Q: What does DFT-LDA give for Ga0.75Sc0.25N, layered hexagonal, buckling suppressed by constraint, La dopant on 12.5% of cation sites (cell and ions relaxed to zero stress, single Ga30Sc12La6N48 SQS cell) (remark: not checked against measurements)?
A: The energy difference from the wurtzite phase, E − E_wurtzite is 209.8 meV per formula unit.